At the DFT-r2SCAN level, ZrTi2B6 (space group #191) shows an atomic volume of 9 Å3/atom.